DFT results

According to HSE06, a substitutional nickel impurity at the platinum site in Cu3Au-type InPt3 (1/24 substitution) has a density of states within about 0.4 eV of the Fermi level of 0.581 states/eV per atom.
At the r2SCAN level, the (001) surface of HfTiSi (P4/nmm) (14.5 Å film) shows a density of states within about 0.2 eV of the Fermi level of 0.666 states/eV per atom.
According to r2SCAN+D3(BJ)+SOC, the (100) Zn2Pd5Mg surface (I4/mmm, No. 139) (film thickness 4.1 Å) has a density of states within about 0.2 eV of the Fermi level of 0.183 states/eV per atom.
At the r2SCAN level, a neutral gallium vacancy in GaHf4N2 (P21/m, No. 11) (periodic cell with 28 atoms) shows a density of states within about 0.4 eV of the Fermi level of 0.324 states/eV per atom.